DFT results

Within HSE06, the (101̄) face of Ba₂CaSnS₄ (P2/m, #10) (top layer S, then BaSn, from the bulk band edges) is found to have an ionization potential of 4.27 eV.
Within HSE06, the (110) face of Ag₂PdP₂O₇ (C2/c, #15) (top layer O (out of 3 O), then O, AgP, O, 2 O (out of 3 O) and P, from the bulk band edges) is found to have an ionization potential of 8.34 eV.
Within HSE06, the (21̄1̄4) face of MgInAlF₆ (P312, #149) (top layer MgInAlF₆, then MgInAlF₆, from the bulk band edges) is found to have an ionization potential of 7.14 eV.
Within HSE06, the (11-20) surface of CdZnSeS (P3m1) (ending in CdZnSeS over CdZnSeS, from the bulk band edges) is found to have an ionization potential of 6.41 eV.
Within r²SCAN, the (101) face of Ca₁₁Si₄O₁₈S (I4/mmm, #139) (top layer Ca, then 2 O, from the bulk band edges) is found to have an ionization potential of 5.33 eV.
The (001) face of Sr₃Ge₂B₆O₁₆ (P1̄, #2) (top layer half a plane of O, then GeO, half a plane of O and BO, from the bulk band edges) was studied in HSE06, where its ionization potential equals 11.31 eV.
Within r²SCAN, the (101̄2) face of LaInTeO₆ (P3̄1c, #163) (top layer O, then 2 O, from the bulk band edges) is found to have an ionization potential of 7.32 eV.
Within r²SCAN, the (001) face of BaCaGaF₇ (P2/c, #13) (top layer 3 F, then Ba, from the bulk band edges) is found to have an ionization potential of 7.72 eV.
The (110) surface of Be2PN3 (Cmc21) (ending in BePN2 over BeN, from the bulk band edges) was studied in HSE06, where its ionization potential equals 7.58 eV.
The (100) face of Y₃Au₃Sb₄ (I4̄3d, #220) (top layer 2 Sb, then Y₂Au₂, from the bulk band edges) was studied in HSE06, where its ionization potential equals 4.81 eV.
The (101) face of Si₂BP (I4̄2d, #122) (top layer half a plane of Si, then P, from the bulk band edges) was studied in r²SCAN, where its ionization potential equals 5.19 eV.
The (001) face of NdSeF (P4/nmm, #129) (top layer Se, then Nd, from the bulk band edges) was studied in r²SCAN (remark: 4f levels left out), where its ionization potential equals 6.37 eV.
The (001) surface of FePSe (P21/c) (ending in P over Se, from the bulk band edges) was studied in HSE06, where its ionization potential equals 5.93 eV.
The (100) face of CsVO₂(SeO₃) (P2₁, #4) (top layer O, then O, from the bulk band edges) was studied in HSE06, where its ionization potential equals 7.98 eV.
Within r²SCAN, the (211) face of Cu₅Sc₅O₁₃ (P1, #1) (top layer O, then 3 O, from the bulk band edges) is found to have an ionization potential of 4.95 eV.
The (010) face of ZnBe₂Se₃ (Cc, #9) (top layer ZnBeSe, then Se, from the bulk band edges) was studied in HSE06, where its ionization potential equals 6.31 eV.
Within r2SCAN+U, the (001) face of Ag₂NiGaF₇ weberite (top layer F, then 2 F, from the bulk band edges) is found to have an ionization potential of 6.82 eV.
The (101̄) face of Na₃ScF₆ (P2₁/c, #14) (top layer F, then F, from the bulk band edges) was studied in HSE06, where its ionization potential equals 9.82 eV.
Within HSE06, the (100) face of half-Heusler DyNiBi (top layer Ni, then DyBi, from the bulk band edges) (remark: 4f levels left out) is found to have an ionization potential of 3.71 eV.
The (1-10) surface of Ag3SbF12 (P-1) (ending in F over F and F, from the bulk band edges) was studied in HSE06, where its ionization potential equals 8.93 eV.
Within HSE06, the (101) face of ordered Ba₀.₅Ca₀.₅O (Pnma, #62) (top layer Ba, then O and Ba, from the bulk band edges) is found to have an ionization potential of 3.10 eV.
Within HSE06, the (111) face of SrCa₅O₆ (C2/m, #12) (top layer SrCaO₂, then Ca₂O₂, from the bulk band edges) is found to have an ionization potential of 4.60 eV.
The (100) face of TiTaO₄ (I4₁md, #109) (top layer O, then TiTaO₂, from the bulk band edges) was studied in HSE06, where its ionization potential equals 5.96 eV.
Within HSE06, the (110) face of Ni₂SiO₄ olivine (top layer half a plane of Ni, then 2 O, SiO, O, Ni, half a plane of Ni and Ni, from the bulk band edges) is found to have an ionization potential of 5.17 eV.